Computed values

Formula; Space group; System; Theory; Remark; E_f [eV]
In₂GaAs₃; I4̄m2; neutral missing Ga atom, supercell size: 30 atoms, reference: pure elements; MACE-MPA-0 (machine-learned potential); -; 1.99
MgCdZnO3; Imm2; neutral Cd vacancy, 30-atom cell, from the pure elements; PBEsol; -; 4.86
Hf₃TaTi₄Si₈; Pm; neutral Hf-on-Ti antisite defect (site 3 of 4), supercell size: 32 atoms, reference: pure elements; PET-OMat-S (machine-learned potential); -; -0.08
PtNiS₂; R3m; neutral missing Pt atom, supercell size: 28 atoms, reference: pure elements; LDA; doubtful: it includes the strain energy of another functional's geometry; 2.02